* Ba₃YHf₂O₉ in P3̄m1, neutral Hf vacancy (V_Hf), relative to the pure elements, supercell of 30 atoms: LDA (remark: doubtful: it includes the strain energy of another functional's geometry) defect formation energy 18.83 eV
* CdSn₄Te₅ in I4: TASK theoretical VBM–CBM gap 0.00 eV